DFT results

crystal, system, method, remark, smallest bond length d(Ru–Al) [angstrom], maximum bond distance r_max(Ru–Al) [angstrom], shortest Ru–Ru bond length [angstrom], Ru-Ru bond length (max) [angstrom], ruthenium–carbon bond distance to the adsorbate [angstrom], ruthenium–cobalt bond distance to the adsorbate [angstrom]
bare RuAl(110), "surface Ru atom (bonded to 6 Al and 4 Ru, and to C and Co of the adsorbate; 0.2 Å above the adsorbate-free surface's top heavy atom; one of 2 alike) beside reacted dicobalt hexacarbonyl tert-butylacetylene (split into C10H9Co2O4 (on Al and Ru), 2 × CO (on Ru) and H (on Ru)), coverage 1.00 per nm²", r2SCAN+rVV10, other products may be lower, 2.53, 2.75, 2.97, 3.12, 1.87, 3.07